Calculations on YZrB4 (Pmmm) with PET-OMAD-S (machine-learned potential) yield a bulk modulus of 192 GPa.
Calculations on ordered InP0.5Sb0.5 (R-3m, No. 166) with GGA-PBEsol yield a bulk modulus of 66 GPa.
Calculations on fluorite-type lutetium dihydride (Fm-3m, No. 225) with PET-OMAD-S (machine-learned potential) yield a bulk modulus of 109 GPa.
Calculations on SiRuGe (P4/nmm) with GGA-PBEsol yield a bulk modulus of 165 GPa.
With GGA-PBEsol, we obtain for alpha-titanium (at 5 gigapascals) a bulk modulus of 137 GPa. Experiment gives Ti (α (hcp), P63/mmc) at ambient pressure a bulk modulus of 105.1 GPa.
Calculations on ordered CdSe0.5Te0.5 (P-4m2, No. 115) with PET-OMAD-S (machine-learned potential) yield a bulk modulus of 45 GPa.
Calculations on AuAg2In (P-6m2) with r²SCAN yield a bulk modulus of 90 GPa.
With GGA-PBE, we obtain for c-boron nitride (at 20 gigapascals) a bulk modulus of 443 GPa. In the lab, BN (cubic, F-43m) at ambient pressure shows a bulk modulus of 370 GPa.